Calculated properties

| Formula | Space group | Case | Theory | Remark | Result | expt. |
|---|---|---|---|---|---|---|
| SrIr₂ | I4₁/amd, #141 | substitutional lanthanum on the strontium site (La_Sr), 25% La-doped, under -1% (001) epitaxial strain | DFT-PBEsol | - | density of states within about 0.4 eV of the Fermi level 0.843 states/eV per atom | - |
| rubidium hexafluorostannate (Rb₂SnF₆) | P3̄m1, #164 | - | DFT-r2SCAN | - | lattice constant a 6.044 Å | - |
| Pt2Ni3 | C2/m | Mn substituting for Ni (site 1 of 2), 1 in 18 | MACE-MPA-0 (machine-learned potential) | - | substitution energy -0.8 eV | - |
| FeYAsS (100) | P4/nmm, #129 | t_film = 8.9 Å | DFT-PBE | - | magnetic moment 0.5 μB per atom | - |
| SiGe | Cm, #8 | - | HSE06@PBE | - | theoretical widest gap near the Fermi level 0.939 eV; theoretical gap between filled and empty levels 0.939 eV | Si0.5Ge0.5 (alloy, amorphous): optical gap 1.45 eV (film, hydrogenated a-Si,Ge:H, about 50 at.% Ge, glow discharge, Tauc plot) |
| Na₄HF₃ | Pm3̄m, #221 | - | rev-vdW-DF2 | - | bulk modulus 39 GPa | - |
| Li4Cl3I | R-3m | - | HSE03 | - | theoretical band gap 4.1 eV | - |
| Zr₂CSn MAX phase | - | substitutional germanium on the tin site (Ge_Sn), doped with 25% germanium | DFT-PBE | - | density of states within about 0.4 eV of the Fermi level 0.377 states/eV per atom | - |
| Li₄AuCuSb₂ (112̄0) | R3m, #160 | t_film = 11.3 Å | optB88-vdW | - | theoretical band gap 0.2 eV | - |
| B20 RhSn (001) | - | t_film = 10.2 Å | DFT (LDA) | - | surface energy 1.3 J/m² | - |
| YHfCoNi (010) | Pmc2₁, #26 | t_film = 10.3 Å | DFT-PBE | - | surface energy 1.4 J/m² | - |
| Cs₂Pb₂ICl₃Br₂ | Fmmm, #69 | - | PBE+D3 | doubtful: the cell and its end members may not have kept one structure | energy of mixing from CsPbCl2Br and CsPbI2Br in the P4/mmm structure 8.041 meV/atom | - |